{"formula": "Mg-Ag-Au compound Mg2AgAu", "sg": "P4/mmm, tetragonal", "xc": "r²SCAN", "remark": "doubtful: the cell and its end members may not have kept one structure", "formation energy referenced to the Pm-3m phases of MgAu and MgAg [meV/atom]": -5.903}